Task: estimate the DFT (r2SCAN) result for an yttrium atom occupying a rhodium lattice site (YRh) in L12 TiRh3 (on 1 of 24 sublattice sites).
Answer: unit-cell edge length a 3.857 Å, average of the 12 shortest interatomic distances from the doping site 2.838 Å and per-atom volume change ΔV/V_0 2.845 %